DFT results

Formula & Space group & System & Functional & Result \\
\hline
tetragonal MnCo$_4$Ni$_3$ & P$\bar{4}$m2 & neutral Mn vacancy defect (VMn), periodic cell with 32 atoms & PBEsol & density of states within about 0.4 eV of the Fermi level 1.267 states/eV per atom; spin polarisation near the Fermi level -38.29 %; net spin moment of the cell 41.74 μB; largest spin moment on one atom 2.800 μB \\
NiAs-type PtSn & P6$_3$/mmc & - & PBEsol & density of states within about 0.4 eV of the Fermi level 0.372 states/eV per atom \\
trigonal Cd$_2$HgSeTe$_2$(11$\bar{2}$0) & P3m1 & 9.0 Å thick film & LDA & electron affinity 4.45 eV \\
TiSi & - & (100) film, about 7 Å thick & LDA & density of states within about 0.2 eV of the Fermi level 0.740 states/eV per atom \\